First-principles data

Calculations on a nitrogen–yttrium defect pair (Nᵢ–Y_Al) in wurtzite aluminum nitride (charge +2, spin 1/2, about C1 symmetry, nucleus: N with 1 N at 1.19 Å, 1 Al at 1.88 Å and 1 Y at 2.35 Å, part of the defect and with the most spin) with HSE yield a smallest-magnitude principal value of the ¹⁴N hyperfine tensor of -12.4 MHz, an intermediate-magnitude principal value of the ¹⁴N hyperfine tensor of -15.3 MHz, a ¹⁴N hyperfine A-tensor eigenvalue with the largest absolute value of 76.8 MHz and a core contribution to A_iso(¹⁴N) of -30.7 MHz. Calculations on NH₃* dissociation to NH₂* + H* on I/Mo(321) with 6.3 I atoms/nm² (1.11 nm² cell) with rev-vdW-DF2 (remark: this method missed its lab check on clean surfaces' barriers; the barrier may be too high, as the path starts above the reactants' lowest state; the layer rearranges into a higher form than its reference, and a lower one may exist; any barrier to entering the layer is left out) yield an E_a,app (from the gas-phase reactant) of 0.04 eV. With GGA-PBEsol, we obtain for wurtzite-type ZnS with cadmium substituted on 33.3% of the cation sites (stress-free, one quasi-random Zn32Cd16S48 cell, lowest unconstrained path found for polarization reversal in 48 formula units) (remark: not checked against measurements) a barrier height for polarization switching of 73.7 meV per formula unit. With r2SCAN+rVV10, we obtain for the reaction HF(g) → HF(surface, split or whole) on restructured fluorinated hexagonal-La₂O₃(0001) slab with F, after HF adsorption at 5.0 per nm² (1.20 nm² cell) (remark: not checked against measurements; a rebuilt layer, which a real surface needn't reach) a ΔE_r averaged over coverage from 0 to this value of -1.78 eV and an average reaction energy from 3.3 per nm² to this coverage of -2.06 eV. Calculations on lanthanum-doped Hf₀.₅Zr₀.₅O₂, antipolar orthorhombic phase (Pbca), 12.5% of cation sites doped, 3.12% of oxygen sites vacant as compensation (clamped to the polar phase's (111) plane at 0% biaxial strain, in its own lowest orientation, one quasi-random Hf14Zr14La4O62 cell) with HSE06 on r2SCAN+rVV10 geometries (remark: not checked against measurements) yield a highest occupied electronic level measured from that of the polar Pca2_1 film, with energies lined up at the anions of -0.06 eV and a conduction band minimum relative to that of the polar Pca21 film (aligned at the anions) of -0.07 eV. Calculations on an O atom (bonded to 2 In and 1 Ga; 3.28 Å from the defect) at interstitial H (charge -1; as a hydroxyl; nearest metals Ga at 2.3 Å, Zn at 2.4 Å, Zn at 2.5 Å, Zn at 2.6 Å and In at 2.6 Å) in a-InGaZnO₄ cooled at a rate of 3 × 10¹² K/s with r²SCAN (remark: such values missed their lab check; a learned potential made the glass; it may ionize in a larger cell; metals trap two of the electrons, and in HSE06 such forms are almost never as stable as charge +1) yield a ¹⁷O quadrupole coupling constant (C_Q) of 2.92 MHz and an electric field gradient asymmetry parameter of 0.63. With TASK on r2SCAN geometries, we obtain for wurtzite CdS (P63mc) with Cl on 1.39% of the S sites (2.8×10²⁰ cm⁻³) (periodic array of neutral dopants, at the undoped r2SCAN+rVV10 lattice, no spin-orbit coupling) (remark: the same calculation in HSE06 missed its lab check) a height of the Fermi level above the valence band top of 3.320 eV, an optical band gap widening of 0.627 eV, a conduction-electron optical mass m_opt of 0.334 m0 and an unscreened free-carrier plasma energy of 1.07 eV. With DLPNO-CCSD(T)/CBS//B3LYP-D4 plus ωB97M-V/SMD solvation, we obtain for the Si-N bond-breaking step in wet etching of SiCN (modeled by the SiF₃-N(CH₃)SiH₃ cluster) by liquid water (3 further explicit waters, in pure water, associative path) (remark: this method missed its lab check; the change with temperature is unreliable; ωB97M-V's Si-N barriers are far below those from measured etch rates) a log10 of the per-bond transition state theory rate in s⁻¹ at 80 °C in pure H2O of 3.3 and a log10 of the per-bond transition state theory rate in s⁻¹ at 160 °C in pure H2O of 3.5. Calculations on interstitial H near the interface between nitrided SiO₂ and the polar faces of 4H-SiC (4.7 Å into the 4H-SiC from interface 2, the C face, (000-1), of 4H-SiC against nitrided SiO2, bonded to 1 C at charge +1, bonded to 4 Si at charge -1) with HSE (remark: one site in one model; a metastable level; this method missed its lab check) yield a +1/0 CTL referenced to the 4H-SiC VBM of 2.34 eV, a +1/0 ionization level below the CBM of 4H-SiC of 0.80 eV, a thermodynamic charge-state transition energy (+1/0) measured from the valence band top of amorphous SiO₂ of 4.66 eV and an energy from the +1/0 transition level up to the amorphous SiO₂ CBM of 2.81 eV. With HISS, we obtain for Ga on As's site near the interface of pseudomorphic In0.5Ga0.5As on InP(001) (6.7 Å into the In0.5Ga0.5As from interface 1, at a site bonded to 2 Ga + 2 In, Fermi level at the VBM of In0.5Ga0.5As, against α-Ga and grey As) (remark: one site in one model; a hybrid's energy for a metal is a doubtful reference; not checked against measurements) a formation energy (q = 0) of 2.44 eV, a formation energy (q = -1) of 2.98 eV and a formation energy (q = -2) of 3.90 eV. Calculations on a Ga atom (bonded to 4 O; 3.30 Å from the defect) at interstitial H (charge +1; as a hydroxyl; nearest metals Ga at 2.4 Å, Ga at 2.6 Å, Ga at 2.9 Å, Ga at 2.9 Å and In at 3.1 Å) in amorphous InGaO_x (In/Ga = 1/5) with r²SCAN (remark: not checked against measurements; a learned potential made the glass; includes a lasting rearrangement of the glass; without the cell's charged background, about 0.2 eV higher per unit of positive charge; with the core hole its sign may differ) yield a Ga 1s binding energy shift without final-state effects, relative to the Ga average in the defect-free film of 0.12 eV and a ΔE_B(Ga 1s, initial state) with respect to the same site in the defect-free cell of -0.01 eV. Calculations on one F atom on free-standing monolayer h-BN with a six-atom hole (one ring) with HSE06-D3(BJ) on r2SCAN+rVV10 geometries (remark: r2SCAN+rVV10 missed the one such barrier measured; the top is no saddle, but the path's highest minimum; partly strain, at r2SCAN+rVV10's lattice constant) yield a TS energy for crossing the sheet (free-atom reference) of -5.17 eV, an energy of the penetration transition state referenced to ½ F₂ of -4.41 eV and an energy relative to an adatom on the pristine sheet, at the transition state for passing through of -4.08 eV. With optB86b-vdW, we obtain for a 6-layer stack of WSe2 in AbA CaC AbA BcB CaC AbA stacking (sites lettered from the bottom, anions in capitals) (remark: not checked against measurements) a lattice constant set equal to that of the freestanding monolayer of 3.297 Å, a ΔV (top vacuum − bottom vacuum) of -152.1 mV and a 2D polarization P_z (+z upward, normal to the layers) of -1.347 pC/m. Calculations on the reaction Ti(N(CH3)2)2Cl2* → Ti(N(CH3)2)2Cl* + Cl* on Al-terminated Al3Ti(110) precovered with 7.1 CH3 per nm² (1.4 nm² cell) with rev-vdW-DF2 (remark: this method missed its lab check on clean surfaces' barriers; the layer has a lower arrangement that the search missed; the layer rearranges into a higher form than its reference, and a lower one may exist; the search may have missed a lower arrangement of the layer; the layer is metastable; any barrier to entering the layer is left out; only an estimate, as no saddle converged) yield an E_a,app (from the gas-phase reactant) of 0.25 eV. With B3LYP-D4/C-PCM, we obtain for the second intermediate of Ge-O bond breaking in the aqueous etching of GeO₂ by H₃PO₄ (modeled with the Ge(OH)₃-OGe(OH)₃ cluster) (1 further explicit water, etchant at 1 mol/L, associative path; at this point: adduct) an interatomic distance r(Ge-O) for the bond to the departing group of 1.775 Å. Calculations on an O atom (bonded to 1 In and 2 Ga; 3.36 Å from the defect) at an O vacancy (charge +2; the missing O was bonded to 2 Ga and 1 Zn; nearest metals Ga at 1.9 Å, Zn at 2.1 Å, Ga at 2.6 Å, Ga at 3.4 Å and Ga at 3.4 Å) in non-crystalline In–Ga–Zn oxide with [In]:[Ga]:[Zn] = 1:4:1 with LAK on r2SCAN geometries (remark: such values missed their lab check; a learned potential made the glass; includes a lasting rearrangement of the glass) yield a ¹⁷O quadrupole coupling constant (C_Q) of 4.27 MHz. Calculations on the gas-phase dissociative electron attachment e⁻ + MnCp(CO)(PF3) → Mn(CO)(PF3)⁻ + Cp with B2GP-PLYP-D3(BJ)//ωB97X-D3(BJ) (remark: not checked against measurements; the double hybrid and the other functionals disagree; a ground state's spin is unsure; spin-contaminated) yield a thermochemical threshold at 0 K of 3.36 eV. Calculations on the reaction Ru(Me-amd)2(CO)2* → Ru(CH3NC(CH3)NCH2)(Me-amd)(CO)2* + H* on Ru(0001) precovered with 1.9 Me-amd per nm² (1.59 nm² cell, Me-amd: N,N'-dimethylacetamidinate) with RPBE//rev-vdW-DF2 yield an E_a,app (from the gas-phase reactant) of 2.27 eV. Calculations on the reaction SiHF* → SiH* + F* on Pt(111) with harmonic transition-state theory on rev-vdW-DF2 (remark: this method missed its lab check on barriers; the saddle has no imaginary mode on a rigid slab) yield a log10 k_fwd (s⁻¹) at 200 °C of -6.1, a log10 k_fwd (s⁻¹) at 300 °C of -2.8, a log10 k_fwd (s⁻¹) at 400 °C of -0.6 and a log10 of the site-normalized backward rate constant in s⁻¹ at unit coverages, 300 °C of 11.0. Calculations on a regular Hf-O bond near the interface of orthorhombic Hf0.5Zr0.5O2(100) on amorphous Al2O3 (0.0 Å into the amorphous Al2O3 from interface 1, total charge 0, reaction: among the atoms of Hf-O + H2, a step that breaks Hf-O and H-H and forms Zr-H, Al-H and O-H) with HSE (remark: one path at one site in one model; a more direct path may be much lower; more than one step, with one saddle converged; not checked against measurements) yield a TS energy referenced to the separated reactants, neutral site and gas-phase H₂ of 2.28 eV. With r²SCAN, we obtain for a vacancy–vacancy defect pair (V_Zr–V_O) in ordered Hf₀.₅Zr₀.₅O₂ (Pc) (on the O site with 1 Hf + 2 Zr neighbours at a mean 2.11 Å, net spin 1 μB at charge -1 and 0 μB at charge -2) (remark: one charge is never the lowest (negative U); such energies were too low in their lab check) an E_em for electron capture at q = -1 (vertical, if radiative) of 2.42 eV. With B3LYP-D4/C-PCM, we obtain for the Si-Si bond oxidation of SiH₃-SiH₃ (silicon cluster model) by HO₂⁻ in aqueous solution (6 further explicit waters, etchant at 1 mol/L, multistep oxidation) (remark: this method missed its lab check) a free energy rise between the two structures that determine the ωB97M-V barrier (25 °C) of 66.8 kJ/mol. With LAK on r2SCAN geometries, we obtain for a Ga atom (bonded to 4 O; 3.28 Å from the defect) at an O vacancy with two H 3.5 and 4.1 Å away (charge 0; as two H on metals; the missing O was bonded to 1 In and 2 Ga; the metals nearest to the vacant site are Ga at 2.0 Å, In at 2.0 Å, Ga at 2.3 Å, In at 3.0 Å and In at 3.5 Å) in amorphous InGaO_x (In/Ga = 1/2) (remark: such values missed their lab check; a learned potential made the glass; the sign means little, as η is near 1) a ⁷¹Ga quadrupole coupling constant (C_Q) of 13.3 MHz. With GGA-PBEsol, we obtain for planar-constrained hexagonal h-AlN with 8.33% of the cations replaced by Ca and 8.33% by Ti (clamped to the wurtzite phase's (0001) plane at 0% biaxial strain, one quasi-random Al40Ca4Ti4N48 cell) (remark: not checked against measurements) an energy relative to the wurtzite film of 322.0 meV per formula unit. Calculations on nickel on the boron site in cubic boron arsenide (F4̄3m) (net spin 2 μB at charge -1 and 1 μB at charge -2) with r²SCAN (remark: such values missed their lab check) yield a photoluminescence linewidth at 0 K for recombination of a valence-band hole with the defect in charge state -2 of 0.13 eV. Calculations on lanthanum on the cadmium site in cubic cadmium telluride with HSE06 + a hydrogenic model with r2SCAN's band mass (remark: spin-orbit coupling matters here, and is left out; less sure for a partly filled d or f shell; this method missed its lab check) yield a charge-state transition level (+/0) referenced to the VBM of 1.56 eV and a charge-state transition level (+/0) under the CBM of 0.01 eV. Calculations on the gas-phase reaction Hf(CH3O)(MeCp)2(CH3) + cyclo[OSiH2OSiH2] → Hf(OSiH2OSiH2(cyclo[C(CH3)CHCHCHCH]))(CH3O)(MeCp)(CH3) (second reactant: a molecular model of a siloxane ring of two Si; surface modeled: silica) with PW6B95-D3(BJ)//ωB97X-D3(BJ) (remark: not checked against measurements) yield an enthalpy of reaction at 298 K of -59.0 kJ/mol. With RPBE//rev-vdW-DF2, we obtain for Al(CH3CH(CH2)CH3)(dmap) adsorbed on Al/Cu-terminated η2-CuAl(001) (axes b < c < a) (dmap: 1-dimethylamino-2-propoxide) (remark: the same calculation in rev-vdW-DF2 missed its lab check) an energy of formation from Al(s), CH₄(g), H₂O(g), NH₃(g) and H₂(g) of 7.41 eV. Calculations on the etch step (*Cl)2(*O)2AlCl → the surface without it + AlCl3(g) (AlCl3 leaving; once the site has reacted with 3 HCl) on α-Al₂O₃ (11̄02) surface without adsorbates (1.22 nm² cell) with RPBE//r2SCAN+rVV10 (remark: not checked against measurements; a lower path may exist; other bonds change too; the products lie above the transition state; the saddle covers only part of the step) yield a ΔE_overall (maximum of later-state minus earlier-state energy, incl. desorption) of 1.29 eV. With ωB97M-V//ωB97X-D3(BJ), we obtain for gaseous TeCl(NEt2) (name: chloro(diethylamido)tellurium) (remark: not checked against measurements; the ion is at best metastable) an adiabatic ionization energy (AIE) of 7.67 eV. With r²SCAN, we obtain for an O atom (bonded to 3 In and 1 Ga; 2.58 Å from the defect) at an O vacancy holding two H (charge +2; as one H on metal and a hydroxyl; the missing O was bonded to 2 In and 1 Ga; nearest metals Ga at 1.9 Å, In at 2.2 Å, In at 2.2 Å, In at 3.4 Å and In at 3.7 Å) in amorphous InGaO_x (In/Ga = 2/1) (remark: such values missed their lab check; a learned potential made the glass) a ¹⁷O quadrupole coupling constant (C_Q) of -2.22 MHz and an electric field gradient asymmetry parameter of 0.56. Calculations on the metal atom (of those within 4 Å) whose 1s level changes most at interstitial H (charge +1) in amorphous InZnO_x (In/Zn = 1/3) with r²SCAN (remark: such values missed their lab check, which had only other elements; a learned potential made the glass; some sites include a lasting rearrangement of the glass) yield a mean absolute ¹¹⁵In NQCC (C_Q) for 6 sites occupied by In of 203 MHz, an unsigned quadrupolar coupling C_Q of the ¹¹⁵In nucleus, lowest value among 6 sites where the species is In of 33 MHz, a highest absolute value of C_Q(¹¹⁵In) across 6 sites occupied by indium of 293 MHz, a 1σ dispersion in the magnitude of C_Q (e²qQ/h) for ¹¹⁵In over 6 indium sites of 92 MHz, a 3-site mean of the magnitude of C_Q = eQV_zz/h for In-115 bound to 5 O of 229 MHz and a 3-site mean of the magnitude of C_Q = eQV_zz/h for In-115 bound to 6 O of 177 MHz.